ScIrCoO6 [P312] (on the lattice of LaIrCoO6) was studied in HSE06, where its largest on-site spin moment equals 1.200 Bohr magnetons. Within PET-MAD-S 1.6 (machine-learned potential), LiAgGa2S4 [I-4] is found to have a VRH shear modulus G of 20.98 GPa, a modulus of elasticity (Hill average) of 55.63 GPa, a single-crystal elastic constant C11 of 72.66 GPa, a single-crystal elastic constant C12 of 41.66 GPa, a single-crystal elastic constant C13 of 45.57 GPa and a single-crystal elastic constant C33 of 67.99 GPa. Within PBEsol, Cu1 Se2 Y1 [C2/m] is found to have an elastic Debye temperature θ_D of 256.5 K and a hole effective mass (harmonic mean over directions) of 0.336 m_0. N1 Y3 Zn1 [Pmmm] was studied in r2SCAN+SOC, where its volume equals 21.7 A^3/atom. Within r²SCAN, Br3 Cl1 O1 Rb1 V1 [P1] is found to have a shear sound speed (polycrystalline) of 1.260 km/s and an elastic Debye temperature θ_D of 136.3 K. Within PET-OMat-S (machine-learned potential), Al3 Ti2 Zn1 [R3̄m] is found to have a compression modulus of 110 GPa. Ag2 Ca1 S2 [P3̄m1] was studied in SCAN+rVV10, where its enthalpy of formation equals -1.05 eV atom⁻¹. Ga2 In1 P2 Sb1 [Imm2] was studied in HSE06, where its lowest q = 0 optical phonon frequency ν_opt (minus sign if imaginary) equals 53.83 cm-1. Within SevenNet-l3i5 (machine-learned potential), Hf2 Rh1 Ta3 [R3̄m] (remark: without LO-TO splitting) is found to have an ω_max(Γ) of 200 cm-1. Within LAK, ordered In₀.₃₇₅Ga₀.₆₂₅Se₀.₆₂₅S₀.₃₇₅ [P3m1] (pressure: 1 GPa) is found to have a computed energy band gap of 1.62 eV. Within PET-OMat-S (machine-learned potential), Mg4STe3 [P3m1] (remark: without LO-TO splitting) is found to have an ω_max(Γ) of 354 cm-1. Au1 Pt1 W1 [P4/nmm] was studied in vdW-DF3-opt1, where its enthalpy of formation equals -0.13 eV atom⁻¹.